Computed values

formula & symmetry & system & theory & result \\
\hline
wurtzite GaAs & - & (11-20) slab, thickness t = 4.0 Å & GGA-PBEsol & average nearest-neighbor distance 2.408 Å; film thickness (nucleus to nucleus) 2.480 Å; closest atom–atom distance 2.408 Å \\
MgV2O6 & C2/m, No. 12 & (010) slab, thickness t = 3.5 Å & GGA-PBE & average nearest-neighbor distance 1.732 Å; film thickness (nucleus to nucleus) 2.373 Å; closest atom–atom distance 1.667 Å \\
MgZnCl4 & P2/m & sheet, 1 layer & PBE+D3(BJ) & average nearest-neighbor distance 2.483 Å; vertical height h between the lowest and highest atoms 2.778 Å; lattice parameter a 3.584 Å; b lattice parameter 6.198 Å \\
CaMgGe & F-43m & (110) surface, 14.4 Å film & GGA-PBE & average nearest-neighbor distance 2.870 Å; film thickness (nucleus to nucleus) 12.38 Å; closest atom–atom distance 2.786 Å \\